Simulation summary

[r2SCAN shifted to the HSE06 gap] PrZn2PN4 (space group I-42m, tetragonal): refractive index at long wavelengths = 2.41, electronic permittivity = 5.79, refractive index at 589 nm = 2.50, birefringence at long wavelengths = 0.104, birefringence at 589 nm = 0.117, Abbe number = 21
[r2SCAN shifted to the HSE06 gap] SrCrPa2O8 (space group Cmmm, orthorhombic): refractive index at long wavelengths = 2.18, electronic permittivity = 4.73, refractive index at 589 nm = 2.29, birefringence at long wavelengths = 0.312, birefringence at 589 nm = 0.435, onset of direct absorption at 1 per μm = 2.80 eV
[r2SCAN+U shifted to the HSE06 gap] Cd2FeGeO4 (space group P1, triclinic): refractive index at long wavelengths = 2.46, electronic permittivity = 6.06, refractive index at 589 nm = 3.24, birefringence at long wavelengths = 0.210, birefringence at 589 nm = 0.884, onset of direct absorption at 1 per μm = 2.01 eV
[r2SCAN shifted to the HSE06 gap] double perovskite Ba2YSbO6: refractive index at long wavelengths = 1.93, electronic permittivity = 3.72, refractive index at 589 nm = 1.96, Abbe number = 46, onset of direct absorption at 1 per μm = 6.29 eV, theoretical onset above band gap = 0.56 eV